According to r2SCAN+rVV10, Zr substituting for Cu at the coincidence interface of Al-terminated θ-CuAl2(001) with two sheets of graphene (one solute atom per 1.08 nm², matched at 3:20 surface cells, rotated by 15°, graphene strained by 3.5% and -0.4%) (remark: not checked against measurements; an idealized interface, with no sites tried inside the graphene; a lower, rearranged form isn't counted) has a free-surface segregation energy from a substitutional site in bulk CuAl2 (negative if bound), solute on the CuAl2 fracture surface of -1.41 eV.